First-principles data

According to r2SCAN+rVV10 with HSE06 band edges, Pd3Sn (100)/aluminum antimonide (100) (remark: this method failed a lab check: a barrier's change between two metals on one substrate) has an electron Schottky barrier of 1.27 eV and a hole Schottky barrier of 0.288 eV.
According to r2SCAN with HSE06 band edges, Hf3Si2 on ZnSe(110) (remark: this method failed a lab check: a barrier's change between two contacts on one III–V crystal; this method failed a lab check: a barrier's change between two nitrides or other such compounds on Si or Ge) has an electron Schottky barrier of 0.643 eV and a hole Schottky barrier of 1.65 eV.
According to r2SCAN+rVV10 with HSE06 band edges, LaPd3 (110)/copper indium diselenide (110) (remark: this method failed a lab check: a barrier's change between two metals on one substrate) has an electron Schottky barrier of 0.0520 eV and a hole Schottky barrier of 0.689 eV.
According to r2SCAN+rVV10 with HSE06 band edges, 1L-GaSe in contact with gold (111) (remark: this method failed a lab check: a barrier's change between two contacts, against spectra) has an electron Schottky barrier of 1.08 eV and a hole Schottky barrier of 1.91 eV.
According to r2SCAN+rVV10 with HSE06 band edges, Ta2Te3 (20-1)/potassium bromide (100) (remark: this method failed a lab check: a barrier's change between two metals on one substrate) has an electron Schottky barrier of 3.64 eV and a hole Schottky barrier of 1.88 eV.
At the r2SCAN+rVV10 with HSE06 band edges level, TbHg (100)/strontium oxide (100), fit 2 (remark: this method failed a lab check: a barrier's change between two metals on one substrate; 4f levels left out) shows an electron Schottky barrier of 1.61 eV and a hole Schottky barrier of 3.17 eV.
At the r2SCAN+rVV10 with HSE06 band edges level, zinc (0001)/rutile-structured titanium dioxide (101) shows an electron Schottky barrier of 0.307 eV.
According to r2SCAN+rVV10 with HSE06 band edges, P63/mmc La(0001) on R-3c Ga2O3(0001) (remark: this method failed a lab check: a barrier's change between two metals on one substrate) has an electron Schottky barrier of 0.326 eV and a hole Schottky barrier of 4.31 eV.
According to r2SCAN+rVV10 with HSE06 band edges, iridium oxide (100)/calcium oxide (100) (remark: this method failed a lab check: a barrier's change between two metals on one substrate) has an electron Schottky barrier of 4.43 eV and a hole Schottky barrier of 0.883 eV.
At the r2SCAN+rVV10 with HSE06 band edges level, palladium (111)/lead(II) oxide (100) (remark: this method failed a lab check: a barrier's change between two metals on one substrate) shows an electron Schottky barrier of 1.11 eV and a hole Schottky barrier of 1.79 eV. In the lab, Pd on PbO shows a Schottky barrier for electrons of 0.96 eV (300 K).
At the r2SCAN+rVV10 with HSE06 band edges level, dizirconium silicide (211)/lithium fluoride (100) (remark: this method failed a lab check: a barrier's change between two metals on one substrate) shows an electron Schottky barrier of 4.59 eV and a hole Schottky barrier of 7.26 eV.
At the r2SCAN+rVV10 with HSE06 band edges level, zirconium disilicide (010)/lithium bromide (100) (remark: this method failed a lab check: a barrier's change between two metals on one substrate) shows an electron Schottky barrier of 2.02 eV and a hole Schottky barrier of 4.11 eV.
According to r2SCAN+rVV10 with HSE06 band edges, Zr2InN (0001)/strontium stannate (001) (remark: this method failed a lab check: a barrier's change between two metals on one substrate) has an electron Schottky barrier of -0.420 eV and a hole Schottky barrier of 3.99 eV.
According to r2SCAN+rVV10 with HSE06 band edges, 1L-α-In2Se3 (octahedral indium down) in contact with niobium disulfide (remark: this method failed a lab check: a barrier's change between two contacts, against spectra) has an electron Schottky barrier of 0.742 eV and a hole Schottky barrier of 0.796 eV.
At the r2SCAN+rVV10 with HSE06 band edges level, ruthenium (0001)/zinc tungstate (010) shows an electron Schottky barrier of 0.534 eV.
According to r2SCAN with HSE06 band edges, a gallium/germanium (100) Schottky junction (remark: this method failed a lab check: a barrier's change between two nitrides or other such compounds on Si or Ge) has an electron Schottky barrier of 0.707 eV and a hole Schottky barrier of -0.0541 eV.